Y<sub>2</sub>HgZrO<sub>6</sub> [P2<sub>1</sub>/c] by HSE06@PBE → calculated band gap 3.9 eV
Ni4ErY3Sb4 [P-43m] by SCAN → net magnetic moment 0.3 μB/atom
RuSbS [P21/c], +0.75% uniaxial strain along [010] by PET-MAD-S 1.6 (machine-learned potential) → volume 19 Å³/atom
HfZrTi2Ge4Si4 [C222], -0.75% uniaxial strain along [010] by LAK → density of states within about 0.4 eV of the Fermi level 0.315 states/eV per atom
hafnium silicate (HfSiO<sub>4</sub>) [F-43m], under uniaxial strain of -3.6% in the [111] direction, other dimensions fixed by HSE06@PBE → calculated band gap 6.4 eV; vs lab value: unstrained HfSiO4 (amorphous): band gap 6.0 eV
MnPd<sub>2</sub>Cu [Fm-3m] by DFT-PBEsol → density 10.11 g/cm³, mean distance to the nearest neighbour 2.604 Å, lattice constant a 6.015 Å, mean distance from the Cu site to its 8 nearest neighbours 2.604 Å
Cs<sub>2</sub>Ga<sub>2</sub>SO<sub>3</sub> [R-3m] by DFT (LDA) → bulk modulus 71 GPa
InGaSbAs [Cm] by DFT (LDA) → density of states within about 0.4 eV of the Fermi level 0.079 states/eV per atom
GaGe2SbTe5 [P3m1], -1.5% biaxial strain in the (0001) plane by rVV10 → density of states within about 0.2 eV of the Fermi level 0.379 states/eV per atom, energy relative to the unstrained cell 2.866 meV/atom, mean in-plane stress, positive in tension -0.947 GPa
Se [Pm-3m] by r2SCAN+D3(BJ) → bulk modulus 81 GPa; vs lab value: Se (hexagonal, P3121): bulk modulus 7.9 GPa (piston displacement)
HfTiNbN<sub>3</sub> [P-3m1], -1.5% uniaxial strain parallel to [0001] by DFT (r2SCAN) → lattice constant a 3.129 Å, lattice constant c 14.96 Å, density 9.458 g/cm³, mean distance to the nearest neighbour 2.176 Å, shortest distance from N to its first shell of neighbours 2.111 Å, longest distance from N to its first shell of neighbours 2.230 Å
Ti<sub>2</sub>PtPdSi<sub>2</sub> [Pmn2<sub>1</sub>], +2% biaxial strain parallel to (100) by DFT (r2SCAN) → volume 15 Å³/atom
CdMnTe2 [R3m] by PBE+SOC (remark: not the ground state) → net magnetic moment 1.2 μB/atom
W<sub>8</sub>CoPdSi<sub>2</sub> [P422] by revPBE (remark: doubtful: it includes the strain energy of another functional's geometry) → formation energy 0.0 eV/atom
Ag<sub>3</sub>Bi<sub>2</sub>SbS<sub>6</sub> [P-3m1] by DFT-PBE (remark: doubtful: the gap is so narrow that the bands may be inverted) → mean electron effective mass 0.23 m_e
anatase-type tin dioxide [I4<sub>1</sub>/amd] by DFT-PBEsol → hole mass (harmonic mean over directions) 3.342 m_e